| Crystal | Symmetry | Functional | Result |
|---|---|---|---|
| tetragonal silver monoxide | - | r2SCAN shifted to the HSE06 gap | static refractive index n(0) 3.70; ε_inf 13.7; refractive index n (λ = 589 nm) 3.47; long-wavelength birefringence 1.012; optical anisotropy Δn (589 nm) 0.038; direct optical absorption onset E_onset at 1 μm⁻¹ 1.13 eV |
| CaYNiO4 | I4mm | r2SCAN meta-GGA | ⟨μ_spin(Ni)⟩ including induced moments 1 μB |
| monoclinic SnTl2Cl2F4 | C2/m | r2SCAN+rVV10 | Tl 6s PDOS per atom integrated over occupied states 1.9; band center ε_6s − E_VBM of occupied Tl states -2.21 eV; Tl 6p PDOS per atom integrated over occupied states 0.5; band center ε_6p − E_VBM of occupied Tl states -2.84 eV; Sn 5s PDOS per atom integrated over occupied states 0.7; band center ε_5s − E_VBM of occupied Sn states -6.83 eV |
| hexagonal GaInHf4C2 | P-6m2 | r2SCAN meta-GGA | elastic constant C11 305 GPa; elastic constant C12 71.5 GPa; elastic constant C13 70.8 GPa; elastic constant C33 267 GPa; elastic constant C44 95.9 GPa |
| Rb2PdPu3O12 | R-3 | r2SCAN+U | mean net atomic charge of Rb from Bader analysis 0.93 e; mean net atomic charge of Pd from Bader analysis 1.60 e; mean net atomic charge of Pu from Bader analysis 2.70 e; mean net atomic charge of O from Bader analysis -0.96 e |
| CaEu2(BO3)2 | C2/m | r2SCAN meta-GGA | Eu 5d PDOS per atom integrated over occupied states 0.8; band center ε_5d − E_VBM of occupied Eu states -6.45 eV; Eu 4f PDOS per atom integrated over occupied states 7.0; band center ε_4f − E_VBM of occupied Eu states -0.20 eV; B 2p PDOS per atom integrated over occupied states 1.0; band center ε_2p − E_VBM of occupied B states -8.13 eV |
| trigonal YbSr2S3 | P-3m1 | r2SCAN+rVV10 | L* value 43; CIELAB red-green coordinate a* 1; b* value -4; CIELAB chroma 4 |
| Ba2ZnHfS5 | Cmc21 | r2SCAN + spin-orbit coupling | valence-band spin-splitting energy 0.00 meV; magnitude of the conduction-band spin splitting 0.00 meV |